DFT results

LaCoZnGa2 (P4/mmm) by DFT (r2SCAN) → mean Bader charge on lanthanum atoms 1.34 e, mean Bader charge on cobalt atoms -0.61 e, mean Bader charge on zinc atoms -0.16 e, mean Bader charge on gallium atoms -0.29 e
AuNb4Ta5 (P4/mmm) by DFT (r2SCAN) → width of the hyperbolic frequency range 0.00 eV, average interband ε₂ between 800 and 2500 nm 54
BiSnAs2 (R-3m) by r²SCAN+rVV10 (remark: metallic, and in good metals electrons carry most of the heat) → Pugh's ratio B/G 2.01, longitudinal acoustic velocity 3.90 km/s, shear wave velocity 2.13 km/s, average elastic wave velocity v_m 2.38 km/s, Debye temperature 242 K, minimal lattice thermal conductivity (k_min) 0.53 W m⁻¹ K⁻¹
Sr2IBrF2 (P4mm) by r²SCAN shifted to the HSE06 gap + SOC → ordinary-ray index of refraction at a wavelength of 589 nm 1.87, c-axis refractive index at 589 nm 1.83
VLiK2Br6 (C2/m) by r²SCAN+U+rVV10 → average volume per atom 28.4 A^3/atom
Zn4Ag2Pt2Ba3 (P-3m1) by DFT (r2SCAN) → total DOS at the Fermi energy calculated with SOC 0.33 per eV per atom
Sn3Te2Se (C2/c) by r²SCAN+rVV10 → stiffness coefficient c44 48.1 GPa, stiffness coefficient c55 48.6 GPa, stiffness coefficient c66 30.9 GPa, stiffness coefficient c15 -23.5 GPa, stiffness coefficient c25 23.5 GPa, stiffness coefficient c35 -0.8 GPa
Cu2Rh3Sb (P-3m1) by DFT (r2SCAN) → rhodium 4d occupation number per atom 8.6, normalized first moment of the occupied Rh 4d projected density of states about E_F -2.48 eV, copper 3d occupation number per atom 9.7, normalized first moment of the occupied Cu 3d projected density of states about E_F -2.32 eV, antimony 5s occupation number per atom 1.4, normalized first moment of the occupied Sb 5s projected density of states about E_F -10.92 eV
FeBr2F2 (Cmmm) by r²SCAN+U+rVV10 → Fe 3d PDOS at E_F (states/eV/Fe atom) 0.065, Br 4p PDOS at E_F (states/eV/Br atom) 0.25, F 2p PDOS at E_F (states/eV/F atom) 0.002
In3NpCl7 (Cm) by r²SCAN+U → average QTAIM atomic volume of In 32.5 Å³, average QTAIM atomic volume of Np 18.6 Å³, average QTAIM atomic volume of Cl 31.3 Å³
GaZrSc2 (Pmma) by DFT (r2SCAN) → first-neighbor distance r(Sc–Ga) 2.83 Å, first-neighbor distance r(Sc–Zr) 3.07 Å
Pd5ScSe (P4/mmm) by DFT (r2SCAN) → reflectivity (450 nm) 52 %, reflectivity (550 nm) 55 %, reflectivity (633 nm) 58 %, reflectivity (650 nm) 58 %
Ca2Rh2Tl3 (C2/m) by DFT (r2SCAN) → imaginary part of the interband dielectric function at 0.5 eV 61, imaginary part of the interband dielectric function at 0.75 eV 40, imaginary part of the interband dielectric function at 1 eV 39, imaginary part of the interband dielectric function at 1.25 eV 29, imaginary part of the interband dielectric function at 1.5 eV 20, imaginary part of the interband dielectric function at 2 eV 18
HfTiNb3 (Cmcm) by DFT (r2SCAN) → Ti-site μ_spin magnitude (incl. SOC) 0.76 μB
HgInUCl6 (P-31c) by r²SCAN+rVV10 → n-type DOS effective mass 15 m_0, effective DOS N_c (T = 300 K) 1.5e+21 per cm³, spacing of the two lowest conduction bands in the spin channel of the CBM 0.00 eV, m_h 4.8 m_0, hole DOS mass m_dh 4.1 m_0, effective DOS N_v (T = 300 K) 2.1e+20 per cm³
SnFe8Nb3 (P3m1) by DFT (r2SCAN) → electric field gradient V_zz at Sn 0.83 ×10²¹ V/m², asymmetry parameter η of the Sn EFG tensor 0.00
SrPbCdCl6 (P42nm) by r²SCAN+rVV10 → ΔH_f -1.87 eV/atom
Ga2AuCu4 (Immm) by DFT (r2SCAN) → worst-axis ρ_0λ 11.4 ×10⁻¹⁶ Ω m²
VBiSbO6 (C2/c) by r²SCAN+U shifted to the HSE06 gap → long-wavelength index of refraction 2.24, electronic dielectric constant 5.03, n at 589 nm 2.36, long-wavelength birefringence 0.114, birefringence value (Δn) at λ = 589 nm 0.135, E_onset (direct absorption, α = 1/μm) 2.56 eV
Pd4InGa3 (R3) by DFT (r2SCAN) → average QTAIM atomic volume of Pd 17.5 Å³, average QTAIM atomic volume of In 15.4 Å³, average QTAIM atomic volume of Ga 13.1 Å³
TlNiCrCl6 (P312) by r²SCAN+U+rVV10 → site-averaged Ni spin moment (incl. induced contributions) 2 μB, site-averaged Cr spin moment (incl. induced contributions) 3 μB
Sc2Y (Cmcm) by DFT (r2SCAN) → ΔH_f 0.04 eV/atom
C2H2Cl2N2PbS2 (P212121) by r²SCAN+rVV10 → stiffness coefficient c44 11.8 GPa, stiffness coefficient c55 8.3 GPa, stiffness coefficient c66 9.5 GPa
Zn3PdCa3 (C2/m) by DFT (r2SCAN) → DOS at E_F 0.54 per eV per atom